First-principles data

HSE06+D3 gives monoclinic C<sub>2</sub>BiO<sub>3</sub> (C2/m, #12) a calculated minimum direct energy gap of 3.868 eV.
LDA gives hexagonal BaPdO<sub>3</sub> (P6<sub>3</sub>/mmc, #194) a m<sub>e</sub>* of 0.90 m0.